AuCu2 (001) [#141], 5.7 Å film
functional: DFT-r2SCAN
surface energy: 1.20 J/m²

rock-salt ScAs [Fm-3m], (001) surface, 10.8 Å film
functional: DFT-r2SCAN
surface energy: 0.74 J/m²

ZrVGe [I4/mmm], (001) surface, 7.2 Å film
functional: DFT-r2SCAN
surface energy: 1.75 J/m²

MgZn2-type ScTc2 (10-10), 4.5 Å film
functional: WC
remark: doubtful: it includes the strain energy of another functional's geometry
surface energy: 2.45 J/m²

V4N3 (100) [#139], 8.1 Å film
functional: HISS
remark: doubtful: it includes the strain energy of another functional's geometry
surface energy: 1.51 J/m²

Fe3CoNi (110) [#99], 3.5 Å film
functional: DFT-PBEsol
surface energy: 2.73 J/m²

Pb2PdCl6 (001) [#14], 12.1 Å film
functional: DFT-HSE06
surface energy: 0.13 J/m²

MgCdTe2 [Pmn21], (100) surface, 11.4 Å film
functional: DFT-HSE06
surface energy: 0.26 J/m²

Y4CTe2 (001) [#12], 14.6 Å film
functional: DFT-r2SCAN
surface energy: 0.54 J/m²

RbNaHg2Br6 (11-20) [#148], 3.6 Å film
functional: DFT-HSE06
remark: doubtful: it includes the strain energy of another functional's geometry
surface energy: 0.05 J/m²

K4OBr2 [I4/mmm], (100) surface, 7.7 Å film
functional: vdW-DF2
remark: doubtful: it includes the strain energy of another functional's geometry
surface energy: 0.25 J/m²

RbNa2TaSe4 (100) [#121], 11.3 Å film
functional: r2SCAN+D3(BJ)
surface energy: 0.34 J/m²

RuCo4Al5 (110) [#123], 8.1 Å film
functional: r2SCAN+rVV10
remark: doubtful: it includes the strain energy of another functional's geometry
surface energy: 2.71 J/m²

RuGeSi [P4/nmm], (001) surface, 21.5 Å film
functional: DFT-HSE06
remark: doubtful: it includes the strain energy of another functional's geometry
surface energy: 1.20 J/m²

Sr2Sb2Te (101) [#139], 4.2 Å film
functional: r2SCAN+SOC
surface energy: 0.36 J/m²

MgHfZrPd (110) [#99], 6.9 Å film
functional: PET-OMAD-S (machine-learned potential)
surface energy: 1.54 J/m²

Cs2SnCl3Br (100) [#107], 13.7 Å film
functional: DFT-r2SCAN
surface energy: 0.11 J/m²

Hg3S2Se (11-20) [#156], 8.4 Å film
functional: WC
remark: doubtful: it includes the strain energy of another functional's geometry
surface energy: 0.29 J/m²

perovskite InCrO3 (001), 5.2 Å film
functional: DFT-r2SCAN
remark: not the ground state
surface energy: 1.68 J/m²

Ca2Zn3Al (10-10) [#194], 9.6 Å film
functional: DFT-r2SCAN
surface energy: 0.81 J/m²

Pb4CdS5 (110) [#79], 19.4 Å film
functional: TM
remark: doubtful: it includes the strain energy of another functional's geometry
surface energy: 0.37 J/m²

KRhSe2 (11-20) [#160], 3.8 Å film
functional: mBEEF
remark: doubtful: it includes the strain energy of another functional's geometry
surface energy: 0.50 J/m²

Cs2SrMnBr6 (10-10) [#164], 6.7 Å film
functional: WC
remark: doubtful: it includes the strain energy of another functional's geometry
surface energy: 0.08 J/m²

rock-salt cerium nitride (110), 5.3 Å film
functional: optPBE-vdW
surface energy: 1.96 J/m²

GeSiC (110) [#109], 5.9 Å film
functional: DFT-HSE06
remark: doubtful: it includes the strain energy of another functional's geometry
surface energy: 1.96 J/m²

LaPd2Sn2 (010) [#12], 6.8 Å film
functional: DFT-HSE06
remark: doubtful: it includes the strain energy of another functional's geometry
surface energy: 1.16 J/m²

Ag2GaS3 (010) [#9], 6.0 Å film
functional: DFT (LDA)
remark: doubtful: it includes the strain energy of another functional's geometry
surface energy: 0.63 J/m²

RuIr2NiAl4 (110) [#99], 6.3 Å film
functional: DFT-PBEsol
surface energy: 2.26 J/m²

V2W [P63/mmc], (10-10) surface, 12.7 Å film
functional: DFT (LDA)
remark: doubtful: it includes the strain energy of another functional's geometry
surface energy: 3.34 J/m²

NiB (nickel monoboride) [#141], (110)-oriented surface, 6.2 Å film
functional: HSEsol
remark: doubtful: it includes the strain energy of another functional's geometry
surface energy: 1.95 J/m²

NaFeP (100) [#129], 11.3 Å film
functional: DFT-HSE06
remark: doubtful: it includes the strain energy of another functional's geometry
surface energy: -0.93 J/m²

Pb3S2Se [P21/m], (100) surface, 14.6 Å film
functional: DFT-PBEsol
surface energy: 0.46 J/m²